DFT results

one Rh atom on free-standing pristine monolayer 1H-WS2, at the transition state for passing through
functional: r2SCAN+rVV10
sheet deformation energy: 7.79 eV

Cu (111), bare, reaction [C6H4N3]* + Ru(tmm)(CO)3 → [C6H4N3]Ru(tmm)(CO)2* + CO (Ru(tmm)(CO)3 = tricarbonyl(trimethylenemethane)ruthenium) at a full inhibitor layer of benzotriazole (bound by benzotriazole → C6H4N3* + ½ H2; 4.7 per nm²), 1.48 nm² cell
functional: optB88-vdW//r2SCAN+rVV10
remark: not checked against measurements; from a constrained structure, not a true saddle
ETS − E(separated reactants): 3.54 eV
activation barrier from the adsorbed state: 4.10 eV

ScOs3B4 (Cmcm), r2SCAN structure, axes a < c < b
functional: r2SCAN with spin–orbit coupling
⟨vF⟩: 4.11 ×10⁵ m/s

Ta(N(CH3)2)4(SiH3) + HN(CH3)2 product channel of the gas-phase Ta(N(CH3)2)5 + SiH4 reaction
functional: ωB97M-V//ωB97X-D3(BJ)
remark: not checked against measurements
reaction enthalpy ΔHr (298 K): 66.7 kJ mol⁻¹
Gibbs free energy change for the reaction at 100 °C and 1 bar: 49.6 kJ mol⁻¹
Gibbs free energy change for the reaction at 200 °C and 1 bar: 45.3 kJ mol⁻¹
Gibbs free energy change for the reaction at 300 °C and 1 bar: 40.9 kJ mol⁻¹
Gibbs free energy change for the reaction at 400 °C and 1 bar: 36.7 kJ mol⁻¹

ordered Hf0.5Zr0.5O2 (P21), zinc atom occupying a hafnium lattice site, an ordered alloy
functional: r²SCAN
remark: this charge state isn't settled
zinc Bader net charge at a total defect charge of +1: 1.42 e

the reaction Ir(EtCp)(cod)* + O* → Ir(cod)* + cyclo[C(CH2CH3)(O)CHCHCHCH]* on Ir(111), cod: 1,5-cyclooctadiene
functional: rev-vdW-DF2
remark: this method missed its lab check; DFT didn't follow the whole path
energy barrier measured from the isolated adsorbed reactants: 0.53 eV

an adlayer of NO on Hf/N-terminated HfN(100), 1.03 nm² cell
functional: harmonic free energies on rev-vdW-DF2
remark: not checked against measurements; rough, and ignores reactions; a lower bound, as no denser layer was counted
equilibrium coverage at 200 °C and 10 Pa NO: 7.8 per nm²
equilibrium coverage at 300 °C and 10 Pa NO: 7.8 per nm²
equilibrium coverage at 400 °C and 10 Pa NO: 5.8 per nm²

aluminum (Fm-3m), V substituting for Al at the unstable stacking fault for 1/6[11-2] slip on (111)
functional: r²SCAN
distance between vanadium and its closest atom, for V on the site nearest the fault plane: 2.72 Å
distance between V and its closest neighboring atom, far from the fault: 2.773 Å
ΔV_rel at a site remote from the fault plane: -3.1 Å^3

sandwich of non-crystalline Al2O3 between TaN(001) slabs (oxygen content raised by 4.8 atoms per nm²), Al atom (bonded to 5 O at 1.74 to 2.14 Å; 5.4 Å into the amorphous Al2O3 from the electrode's outer plane) in a stack
functional: PBEsol ΔSCF on r2SCAN geometries
remark: atoms' shifts narrowly missed their lab check; one small model of the interface; the stack has a lower, rebuilt form; the oxide's binding energies are probably too high
Al 2p binding energy relative to the Fermi level, calibrated to one measured line: 75.91 eV

the gas-phase dissociative ionization e⁻ + CrF5 → CrF4⁺ + F + 2 e⁻
functional: ωB97M-V//ωB97X-D3(BJ)
remark: not checked against measurements
0 K thermochemical limit for the reaction: 13.20 eV

monoclinic hafnium oxide, oxygen vacancy, on the O site with 4 Hf neighbours at a mean 2.20 Å, net spin 1 μB at charge +1 and 0 μB at charge 0, in a metastable form at charge +1
functional: DD-r2SCAN
remark: the host also self-traps holes; such barriers missed their lab check, and real ones can be far lower
Marcus activation energy for hole capture by the defect in charge state 0: 2.44 eV

bare Mo(110), inhibitor layer of 1-octanethiol (bound by OctSH → C8H17S* + ½ H2), 1.54 nm² cell
functional: RPBE//r2SCAN+rVV10
remark: r2SCAN+rVV10 missed its lab check on layers' densities and losses
saturation coverage, until sites run out or further molecules gain over 2.0 eV less than the first: 4.6 molecules per nm²

an extra K atom in amorphous sp²-bonded BN, Fermi level at mid-gap
functional: r2SCAN+rVV10 on r2SCAN geometries
remark: not checked against measurements; the glass is a bond-switching model; the guest binds to a flaw of the glass in some cells
energetically favored charge state: 1 e

the gas-phase reaction AlClF2 → AlF2 + Cl
functional: rev-vdW-DF2//PBE0-D3(BJ)
remark: not checked against measurements
heat of reaction, ΔH, at 298 K: 461.8 kJ mol⁻¹

the reaction SiHCl3* → SiHCl2* + Cl* on Ni/Si-terminated NiSi(111)
functional: rev-vdW-DF2
remark: this method missed its lab check; a lower path, on which other bonds change too, may exist
forward barrier Ea,fwd, referenced to the adsorbed reactant: 0.67 eV
apparent activation barrier, referenced to the gas-phase reactant: 0.27 eV

InGaZnO4 (amorphous, quench rate = 270 K/ps), O atom (neighbours Ga at 1.84 Å (which has 4 O), Ga at 2.10 Å (4 O), In at 2.10 Å (5 O); 2.43 Å from the defect) at an O vacancy (charge +1; the missing O was bonded to 2 In and 1 Ga; nearest metals Ga at 2.0 Å, In at 2.3 Å, In at 2.6 Å, Zn at 2.8 Å and In at 3.1 Å)
functional: HSE06 on r2SCAN geometries
remark: a learned potential made the glass; this form is never the stable one in HSE06
atomic s spin population ρs in the PAW sphere: 0.009 electrons
on-site p spin magnetisation within the PAW radius: 0.032 electrons